First-principles data

Compound; Symmetry; Case; Theory; Remark; Result
PtGa2S4; C2/m; -; HSE06; doubtful: a missing or small moment may come from starting with too little spin, or none; calculated band gap 0.00 eV
tetragonal ordered HgSe0.5Te0.5; I-42d; -; r²SCAN; -; "density 7.784 g/cm³; lattice constant a 6.377 Å; mean distance from the Hg site to its 4 nearest neighbours 2.763 Å"
tetragonal Ag1 Mg6 Pt1; I4/mmm; -; PET-OMat-S (machine-learned potential); -; volume 19.5 Å³/atom
hexagonal Pd2 Te1; P6_3/mmc; -; HISS; -; density of states within about 0.2 eV of the Fermi level 0.491 states/eV per atom
BaCuPF; P4/nmm; -; r2SCAN+rVV10; -; volume 19.0 Å³/atom
Sc5C; R-3m; -; r²SCAN; -; "density of states within about 0.2 eV of the Fermi level 1.384 states/eV per atom; shear modulus (Hill average) 30.48 GPa; Young's modulus (Hill average) 79.36 GPa; elastic constant C11 136.3 GPa; elastic constant C12 48.61 GPa; elastic constant C13 25.69 GPa"
rhombohedral Cs2 F6 Rb1 Sb1; R3; -; r²SCAN; doubtful: two programs disagree under PBEsol; hole mass (harmonic mean over directions) 5.957 m_e
Sc2InSb; R-3m; -; MACE-MPA-0 (machine-learned potential); -; volume 25.7 Å³/atom
orthorhombic Hg2 Pb1 Se1 Te3 Zn1; Pmm2; -; M05-2X; -; calculated band gap 2.49 eV
triclinic As1 F4; P1; under 6 GPa pressure; HSE06+D3(BJ); -; lowest optical phonon at the zone centre (negative if imaginary) 48.11 cm⁻¹
trigonal N1 Ta1 V1; P31m; -; PBEsol; -; energy of formation -1.04 eV/atom
trigonal As2 Ga1 In2 Sb1; P-3m1; shear strain of +3.38% between the [0001] and [1-100] directions; PBEsol+D3; -; density of states within about 0.2 eV of the Fermi level 0.478 states/eV per atom
rhombohedral Au1 Cs3 S1 Se1; R3c; -; HLE16; -; calculated smallest direct gap 3.249 eV
MgTaVO2F8; Cm; -; BEEF-vdW; -; volume 15.9 Å³/atom
ScAg2InO4; P-3m1; -; PBEsol; -; static permittivity 11.5
Fe2CoPd; Cmmm; -; PBEsol; -; lowest optical phonon at the zone centre (negative if imaginary) 112.5 cm⁻¹